Calculated properties

the niobium rhenium boride NbReB (Fmmm, No. 69) (+3% axial strain in the [001] direction) was studied in PBEsol, where its cell volume per atom equals 12 Å³/atom.

SnGe2SiO8 (Imm2) was studied in PBEsol, where its cell volume per atom equals 10 Å³/atom.

Within PBEsol, Si3C2Ge (Imm2, No. 44) (under biaxial strain of -4.5% in the (001) plane) is found to have a maximum distance from Ge to its first-shell neighbors of 2.368 Å and an out-of-plane strain normal to (001) of 3.412 %.

Within PBE+D3(BJ), Al2PAs (R3m, No. 160) is found to have a direction-averaged hole mass m_h (harmonic mean) of 0.291 m0.